{"compound": "monoclinic (P21/c) Hf0.5Zr0.5O2 with In on 18.8% of the cation sites and compensating vacancies on 4.69% of the O sites", "system": "stress-free, one quasi-random Hf13Zr13In6O61 cell", "method": "r2SCAN+rVV10", "remark": "not checked against measurements", "Hill bulk modulus [GPa]": 189, "Hill shear modulus [GPa]": 85}
{"compound": "amorphous HfO2 film on amorphous In3GaZn2O8", "system": "Hf atom (bonded to 5 O at 1.95 to 2.15 Å and 1 F at 2.17 Å; bonded to the added F; 1.5 Å into the amorphous HfO2 from the interface) at an O vacancy with added F (charge +1; 0.6 Å into the amorphous In3GaZn2O8 from the interface) in a stack", "method": "PBEsol ΔSCF on HSE06 geometries", "remark": "atoms' shifts narrowly missed their lab check; one small model of the interface; includes a wider rearrangement of the stack; the frozen core made Hf's shifts 21% too large in test molecules", "core-level Hf 4f binding-energy shift (relative to the mean line inside the amorphous HfO2 without the defect) [eV]": 0.08, "initial-state part of the Hf 4f shift (relative to the mean line inside the amorphous HfO2 without the defect) [eV]": -0.01, "final-state (screening) part of the Hf 4f shift (relative to the mean line inside the amorphous HfO2 without the defect) [eV]": 0.09}
{"compound": "a-SiO2 surface, OH coverage 4.1 nm⁻²", "system": "reaction O-Si(nPr)(OMe)2* + H2O → O-Si(nPr)(OH)(OMe)* + MeOH (co-reactant's ligand exchange; following O-H* + Si(nPr)(OMe)3 → O-Si(nPr)(OMe)2* + MeOH; the grafted Si is bonded to one O of the surface), 1.45 nm² supercell", "method": "rev-vdW-DF2//r2SCAN+rVV10", "remark": "not checked against measurements; one patch of a glass that a learned potential made", "adsorption energy before reaction (negative if bound) [eV]": -0.32, "reaction energy (from the separated reactants to the separated products) [eV]": 0.17, "reaction energy (from the separated reactants to the separated products, at the best site found) [eV]": 0.13, "reaction energy (from the separated reactants to the adsorbed products, before desorption) [eV]": -0.12, "desorption energy of the gaseous product [eV]": 0.29}
{"compound": "dissociation of SiI2N(C(CH3)(NCH3))(CH3)* into SiIN(C(CH3)(NCH3))(CH3)* and I* on the Si-terminated (011) surface of MnP-type RhSi (axes b < a < c)", "method": "RPBE//rev-vdW-DF2", "remark": "the saddle has no imaginary mode on a rigid slab; the top lies below the separated reactants or products", "activation barrier from the adsorbed reactant [eV]": -0.01}
{"compound": "gas-phase reaction AlH2(SiH3) → AlH(SiH3) + H", "method": "a collision-limit estimate on ωB97M(2)//PBE0-D3(BJ)", "remark": "not checked against measurements", "log10 of an upper bound on the high-pressure rate constant in s⁻¹ (200 °C)": -22.1, "log10 of an upper bound on the high-pressure rate constant in s⁻¹ (300 °C)": -15.4, "log10 of an upper bound on the high-pressure rate constant in s⁻¹ (400 °C)": -10.7}
{"compound": "gas-phase reaction LuEt3 → LuHEt2 + C2H4", "method": "ωB97M(2)//PBE0-D3(BJ)", "remark": "not checked against measurements", "reaction enthalpy at 298 K [kJ/mol]": 117.9}
{"compound": "gaseous cod", "system": "10 Pa in 100 Pa of N2, cod: 1,5-cyclooctadiene", "method": "unimolecular rate theory on r2SCAN-D4//PBE0-D3(BJ)", "remark": "the same calculation in ωB97M-V missed its lab check on main-group rates; faster routes may be missing", "log10 of the total one-step unimolecular decomposition rate in s⁻¹ (100 °C)": -22.5, "log10 of the total one-step unimolecular decomposition rate in s⁻¹ (200 °C)": -15.0, "log10 of the total one-step unimolecular decomposition rate in s⁻¹ (300 °C)": -10.1, "log10 of the total one-step unimolecular decomposition rate in s⁻¹ (400 °C)": -6.6, "temperature at which the total one-step unimolecular decomposition rate reaches 0.01 s⁻¹ [°C]": 585}
{"compound": "hydroxylated monoclinic ZrO2(-111), with 2.3 terminal OH, 2.3 bridging OH and 2.3 H2O per nm²", "system": "reaction O-H* + GaMe3 → O-GaMe2* + CH4 (first ligand exchange), 1.33 nm² supercell", "method": "transition-state theory on HSE06-D3(BJ)//r2SCAN+rVV10", "remark": "r2SCAN+rVV10 missed its lab check on barriers; other bonds change too", "log10 of the rate constant of crossing the barrier in s⁻¹ (from the adsorbed state, 100 °C)": 3.9, "log10 of the rate constant of crossing the barrier in s⁻¹ (from the adsorbed state, 200 °C)": 5.8, "log10 of the rate constant of crossing the barrier in s⁻¹ (from the adsorbed state, 300 °C)": 7.0, "log10 of the rate constant of crossing the barrier in s⁻¹ (from the adsorbed state, 400 °C)": 7.9}